the reaction AlH(CH3)2Br* + TiBr3* → Al(CH3)2Br* + TiHBr3* on Al-terminated Al3Ti(110); optB88-vdW//rev-vdW-DF2 (remark: this method puts whole depositions too far uphill; the program warned about an electronic state; an adsorbate has partly split); reaction energy at infinite separation of the adsorbed species -0.25 eV
clean W(110), reaction Mo(MeCp)(CO)2(NO) → O* + C8H7MoNO2* (Mo(MeCp)(CO)2(NO) = dicarbonyl(methylcyclopentadienyl)(nitrosyl)molybdenum) at a full inhibitor layer of aniline (bound by aniline → C6H6N* + ½ H2; 2.0 per nm²), 1.48 nm² surface unit cell; optB88-vdW//r²SCAN+rVV10 (remark: not checked against measurements); ΔE_r for forming the adsorbed products from the non-interacting reactants -6.05 eV
clean Ru(0001), reaction RuO4 → RuO3* + O* at a full inhibitor layer of acetic acid (bound by AcOH → C2H3O2* + ½ H2; 7.6 per nm²), 1.57 nm² surface unit cell; optB88-vdW//r²SCAN+rVV10 (remark: not checked against measurements; the inhibitors move aside, over an unknown barrier); ΔE_r for forming the adsorbed products from the non-interacting reactants 0.52 eV
dissociation of adsorbed SiF into adsorbed F and Si on the Si-terminated IrSi(011) surface (lattice parameters b < a < c); optB88-vdW//rev-vdW-DF2 (remark: not checked against measurements); reaction energy at infinite separation of the adsorbed species -0.18 eV
amorphous HfO2 with 6.7 OH per nm², reaction O-H* + Hf(MeCp)2Me2 → O-Hf(MeCp)Me2* + MeCpH (Hf(MeCp)2Me2 = dimethylbis(methylcyclopentadienyl)hafnium), 1.19 nm² cell; HSE06-D3(BJ)//r²SCAN+rVV10 (remark: not checked against measurements; one patch of a glass that a learned potential made); ΔE_r for forming the adsorbed products from the non-interacting reactants -1.42 eV; reaction energy from the separated reactants to the separated products -0.51 eV; byproduct desorption energy, E_des 0.92 eV
(110) surface of niobium carrying 0.8 Br per nm² on the terrace, etch step *NbBr + *Br → NbBr2(g) (the Nb is an adatom, and takes Br from the terrace), surface unit cell of 1.23 nm²; RPBE//r²SCAN+rVV10 (remark: not checked against measurements; its electronic state is in doubt; the open-shell product is less sure); overall reaction energy to the desorbed products 4.21 eV
step in which surface-bound Al(N(CH3)2)3 and RhCl3 react to leave Al(N(CH3)2)3Cl and RhCl2 bound to the (110) face of RhAl terminated by aluminum and rhodium; r²SCAN+rVV10//rev-vdW-DF2 (remark: this method puts whole depositions too far uphill); reaction energy at infinite separation of the adsorbed species -0.79 eV
a-Al2O3 with a surface OH coverage of 7.2 per nm², reaction [C6H6N]* + GaMe3 → Me* + [C6H6N]GaMe2 (GaMe3 = trimethylgallium) at a full inhibitor layer of aniline (bound by aniline + OH* → C6H6N* + H2O; 4.5 per nm²), less one molecule per cell,, 1.11 nm² surface unit cell; r²SCAN+rVV10 (remark: not checked against measurements; one patch of a glass that a learned potential made; the slab has a lower form); ΔE_r for forming the adsorbed products from the non-interacting reactants 0.33 eV; reaction energy from the separated reactants to the separated products 0.70 eV